1. α-cristobalite SiO₂(101) with a single-silanol density of 4.9 nm⁻², reaction O-BCl2* + N2H4 → O-BCl(NHNH2)* + HCl (co-reactant's ligand exchange; following O-H* + BCl3 → O-BCl2* + HCl; the grafted B is bonded to one O of the surface), slab area 1.63 nm² per cell: r²SCAN+rVV10 (remark: the saddle covers only part of the step) transition-state shift in the cell's outward dipole with respect to the surface before the reaction step 0.24 e Å